Simulation summary

Crystal  Space group  Case  Method  Result
cubic SnSr₆O₈  #225  -  r²SCANh  computed Eg 3.73 eV
orthorhombic InMg₅Sc₂  #38  (1 0 4) face  r2SCAN  surface formation energy 1.00 J m⁻²
cubic TiCd₂O₄  #227  -  r2SCAN  ρ 6.15 g/cm³; energy above the convex hull of competing phases 49 meV atom⁻¹; cohesive energy per atom 4.73 eV/atom
cubic Al₁₆Pd₇Hf₆  #225  -  r²SCAN+rVV10  heat of formation -0.75 eV/atom